FeB-type titanium monosilicide, (1 0 0)-oriented surface, thickness t = 16.1 Å by CHGNet 0.3.0 (machine-learned potential) → γ_surf 1.57 J/m^2
ClF3Sr2 (space group R3m, no. 160), (11-20)-oriented surface, thickness t = 4.2 Å by PBE+D3(BJ) (remark: doubtful: it includes the strain energy of another functional's geometry) → γ_surf 0.50 J/m^2
ordered Ta0.5Nb0.5N (space group Imm2, no. 44), (1 0 0)-oriented surface, thickness t = 5.9 Å by WC (remark: doubtful: it includes the strain energy of another functional's geometry) → γ_surf 3.37 J/m^2
FeCo2Pt (space group Pmmm), (110) surface, 8.4 Å film by EAM (force field) → γ_surf 2.25 J/m^2
NiPdSi2 (space group Pmn21, no. 31), (1 0 0)-oriented surface, thickness t = 10.2 Å by r²SCAN → γ_surf 1.63 J/m^2
InGa2P3 (space group I-4m2), (100) surface, 3.9 Å film by PET-OMAD-S (machine-learned potential) → γ_surf 0.66 J/m^2
ordered In0.5Al0.5P (space group Cm, no. 8), (0 1 0)-oriented surface, thickness t = 6.0 Å by MACE-MPA-0 (machine-learned potential) → γ_surf 0.64 J/m^2
Zn3STe2 (space group I-4m2), (100) surface, 6.3 Å film by LDA → γ_surf 0.47 J/m^2
hcp Ag (space group P63/mmc), (0001) surface, 7.1 Å film by SCC-DFTB (tight binding) → γ_surf 1.08 J/m^2; vs observed: Ag (Fm-3m): mean surface energy 1.14 J/m²
LiAuO (space group I4/mmm), (100) surface, 13.8 Å film by rev-vdW-DF2 (remark: doubtful: it includes the strain energy of another functional's geometry) → γ_surf 1.80 J/m^2
Si2SrZn2 (space group Imm2, no. 44), (0 1 0)-oriented surface, thickness t = 4.4 Å by GGA-PBEsol → γ_surf 1.04 J/m^2
TiPtSi2 (space group Pmn21), (100) surface, 3.6 Å film by PET-OMAD-S (machine-learned potential) → γ_surf 1.52 J/m^2
hexagonal close-packed lead, (0001)-oriented surface, thickness t = 8.8 Å by MEAM (force field) → γ_surf 0.36 J/m^2; vs observed: Pb (Fm-3m): mean surface energy 0.62 J/m² (high temperature, printed temperature unit doubtful)
NiSi (space group Pmmn), (110) surface, 6.6 Å film by MACE-MPA-0 (machine-learned potential) (remark: doubtful) → γ_surf 1.19 J/m^2
Ge2N2O (space group Cmc21, no. 36), (0 1 0)-oriented surface, thickness t = 5.8 Å by GGA-PBE → γ_surf 1.45 J/m^2
W2Mo (space group P-3m1), (10-10) surface, 15.4 Å film by GGA-PBEsol → γ_surf 3.70 J/m^2